DFT results

| crystal | theory | remark | ΔE of reaction with adsorbates at infinite separation [eV] |
|---|---|---|---|
| I-transfer step from adsorbed BH₂I to the Mo(321) surface, BH₂I* → BH₂* + I* | RPBE//rev-vdW-DF2 | not checked against measurements | -1.48 |